Calculated properties

r2SCAN+rVV10 run on Rb2SiTe2S in P-1 finished: average volume per atom = 37.1 A^3/atom
r2SCAN+U+rVV10 run on Fr3Mn2I8 in #166 finished: average volume per atom = 47.1 A^3/atom
DFT-r2SCAN run on Y3Pt in Cmcm finished: average volume per atom = 28.0 A^3/atom
DFT-r2SCAN run on BaCu3Al2 in #63 finished: average volume per atom = 18.7 A^3/atom